DFT results

Calculations on AuCoF6 (#2) with r²SCAN+U+rVV10 yield a hole DOS mass mdh of 9.8 m₀, an effective density of states in the valence band at room temperature of 7.8e+20 cm^-3 and a separation of the two highest valence bands in the VBM spin channel of 0.28 eV.
With r²SCAN+rVV10, we obtain for BaH4Se3 (#26) a hole DOS mass mdh of 2.8 m₀, an effective density of states in the valence band at room temperature of 1.2e+20 cm^-3 and a valence-band separation Ev1 − Ev2 of 0.00 eV.
With r²SCAN+rVV10, we obtain for Br2Mg3O6Te2 (#12) a hole DOS mass mdh of 6.2 m₀, an effective density of states in the valence band at room temperature of 3.9e+20 cm^-3 and a valence-band separation Ev1 − Ev2 of 0.09 eV.
With r²SCAN+rVV10, we obtain for MoO2Cl2 (Pmm2) a hole DOS mass mdh of 5.6 m₀, an effective density of states in the valence band at room temperature of 3.3e+20 cm^-3 and a valence-band separation Ev1 − Ev2 of 0.18 eV.